the gas-phase dissociative ionization e⁻ + GeMe(SiH3) → Ge(SiH3) + CH3⁺ + 2 e⁻; CCSD(T)//ωB97X-D3(BJ) (remark: not checked against measurements); thermochemical threshold at 0 K 12.46 eV
α-quartz SiO2, Mg incorporated on the Si sublattice neighboring C incorporated on the Si sublattice, charge -1, C1 symmetry, local vibrational mode: the 2nd highest of 2; HSE06 at r²SCAN's lattice (remark: its lab check passed, but had no case like this); vibrational frequency in the harmonic approximation 1392 cm-1
monoclinic Hf0.5Zr0.5O2, space group P21/c, doped with lead (6.25% of cation sites) and containing 3.12% compensating oxygen vacancies, unstressed, disorder represented by a single Hf15Zr15Pb2O62 quasirandom cell; DFT-PBEsol (remark: not checked against measurements); min(apc, bpc, cpc) 5.091 angstrom; median of the three pseudocubic lattice parameters 5.230 angstrom; longest pseudocubic lattice parameter 5.284 angstrom
the reactant complex of the gas-phase ligand exchange Pt(MeCp)(CH3)3 + Al(CH3)3 → Pt(CH3)4 + Al(MeCp)(CH3)2, singlet; ωB97X-D3(BJ); separation of the aluminum and carbon atoms between which the reaction forms a bond 3.12 angstrom; Mayer bond order for the aluminum–carbon bond established in the course of the reaction 0.02